[BLYP+D3(BJ)-ATM] La3YO6 [Cm] (remark: doubtful): directional harmonic mean hole mass ⟨1/m_h*⟩⁻¹ = 2.234 m0
[r²SCAN] PbGe2SiO8 [No. 35]: directional harmonic mean hole mass ⟨1/m_h*⟩⁻¹ = 1.513 m0
[DFT-LDA] Sn3SSe5 [No. 156]: directional harmonic mean hole mass ⟨1/m_h*⟩⁻¹ = 0.563 m0
[DFT-LDA] Si3C5 [No. 215]: directional harmonic mean hole mass ⟨1/m_h*⟩⁻¹ = 0.481 m0
[r²SCAN] GeZr2O6 [No. 21] (remark: doubtful): directional harmonic mean hole mass ⟨1/m_h*⟩⁻¹ = 3.307 m0
[GGA-PBE] ScGaAlN3 [No. 107]: directional harmonic mean hole mass ⟨1/m_h*⟩⁻¹ = 0.332 m0
[DFT-LDA] Na3LiS4 [No. 164], +2.4% biaxial strain in the (0001) plane: directional harmonic mean hole mass ⟨1/m_h*⟩⁻¹ = 1.065 m0, strain energy per atom = 5.997 meV per atom, average in-plane stress (tensile positive) = 2.013 GPa
[r²SCAN] Al3As2Sb [No. 156]: directional harmonic mean hole mass ⟨1/m_h*⟩⁻¹ = 0.257 m0
[GGA-PBEsol] Ca2SiCO6 [No. 155] (remark: doubtful): directional harmonic mean hole mass ⟨1/m_h*⟩⁻¹ = 4.584 m0
[GGA-PBEsol] SnO2 [No. 5], +1% biaxial strain in the (001) plane (remark: doubtful): directional harmonic mean hole mass ⟨1/m_h*⟩⁻¹ = 6.223 m0
[r²SCAN] SnSi3O8 [No. 25], +2% uniaxial strain along [001]: directional harmonic mean hole mass ⟨1/m_h*⟩⁻¹ = 1.390 m0
[PBE+D3] Zn4SnSiO8 [No. 216] (remark: doubtful): directional harmonic mean hole mass ⟨1/m_h*⟩⁻¹ = 2.071 m0
[optB88-vdW] HfGeTa2O8 [No. 25]: directional harmonic mean hole mass ⟨1/m_h*⟩⁻¹ = 1.901 m0
[GGA-PBE] cubic perovskite CsMgF3, +3% uniaxial strain along [111], other dimensions held: directional harmonic mean hole mass ⟨1/m_h*⟩⁻¹ = 1.481 m0, strain energy per atom = 5.016 meV per atom, uniaxial stress (+ tensile, − compressive) = 3.381 GPa
[MS2] CSiO4 [No. 5] (remark: doubtful): directional harmonic mean hole mass ⟨1/m_h*⟩⁻¹ = 3.099 m0
[PBE+D3] CaCO3 [No. 62], +2.4% biaxial strain in the (001) plane (remark: doubtful): directional harmonic mean hole mass ⟨1/m_h*⟩⁻¹ = 2.671 m0
[r²SCAN] Ba3SrTa2O9 [P63/mmc], -1.6% biaxial strain in the (10-10) plane: directional harmonic mean hole mass ⟨1/m_h*⟩⁻¹ = 2.649 m0
[PBEsol+D3] orthorhombic MgGeN2, -2.25% biaxial strain in the (001) plane, other dimensions held: directional harmonic mean hole mass ⟨1/m_h*⟩⁻¹ = 0.632 m0, strain energy per atom = 14.66 meV per atom, average in-plane stress (tensile positive) = -9.263 GPa
[GGA-PBEsol] MgGe3Zn2O6 [P3m1] (remark: doubtful): directional harmonic mean hole mass ⟨1/m_h*⟩⁻¹ = 0.964 m0
[PBE+D3(BJ)] TiSnS4 [P3m1], at 0.5 GPa: directional harmonic mean hole mass ⟨1/m_h*⟩⁻¹ = 0.704 m0
[GGA-PBEsol] LiZnNbO4 [P4122], +1.6% uniaxial strain along [001]: directional harmonic mean hole mass ⟨1/m_h*⟩⁻¹ = 2.551 m0, strain energy per atom = 0.671 meV per atom, uniaxial stress (+ tensile, − compressive) = 1.451 GPa
[GGA-PBE] AlSbFe2O6 [No. 146] (remark: doubtful: the gap is so narrow that the bands may be inverted): directional harmonic mean hole mass ⟨1/m_h*⟩⁻¹ = 1.688 m0
[GGA-PBEsol] Zn3InGaO6 [R3m]: directional harmonic mean hole mass ⟨1/m_h*⟩⁻¹ = 0.929 m0
[GGA-PBE] MgIn2SiO6 [No. 187], on the lattice of MgIn2GeO6 (remark: doubtful: the gap is so narrow that the bands may be inverted): directional harmonic mean hole mass ⟨1/m_h*⟩⁻¹ = 8.751 m0
[r²SCAN] Sb2SeTe2, sheet, +0.75% biaxial strain in its plane: directional harmonic mean hole mass ⟨1/m_h*⟩⁻¹ = 0.312 m0
[r²SCAN] Al3AsSb2 [No. 44]: directional harmonic mean hole mass ⟨1/m_h*⟩⁻¹ = 0.219 m0
[GGA-PBEsol] CaSnPbCl6 [No. 149] (remark: doubtful): directional harmonic mean hole mass ⟨1/m_h*⟩⁻¹ = 0.851 m0
[GGA-PBEsol] Pb3SSeTe [I4mm] (remark: doubtful: the gap is so narrow that the bands may be inverted): directional harmonic mean hole mass ⟨1/m_h*⟩⁻¹ = 0.146 m0
[DFT-LDA] NaCl-type SrSe: directional harmonic mean hole mass ⟨1/m_h*⟩⁻¹ = 0.389 m0
[PBE+D3(BJ)] W2SSe3 [No. 156]: directional harmonic mean hole mass ⟨1/m_h*⟩⁻¹ = 0.778 m0
[rev-vdW-DF2] CdCl2-type NiCl2: directional harmonic mean hole mass ⟨1/m_h*⟩⁻¹ = 1.244 m0, highest spin moment of any atom = 1.422 μ_B; vs observed: ordered moment 2.11 μB (CdCl2 type, for Ni)
[r²SCAN] Mg3Zn2O5 [No. 166], -4.5% biaxial strain in the (0001) plane, other dimensions held: directional harmonic mean hole mass ⟨1/m_h*⟩⁻¹ = 1.182 m0